Calculated properties

| crystal | method | RPA-calculated E_form [eV/atom] | RPA atomization energy per atom [eV/atom] | measured |
|---|---|---|---|---|
| normal spinel magnesium aluminum oxide | the RPA on formation and cohesion (on r2SCAN's orbitals) | -3.36 | 5.88 | formation enthalpy -2299.1 kJ/mol (298.15 K, oxide melt solution calorimetry), cohesive energy 6.101 eV per atom |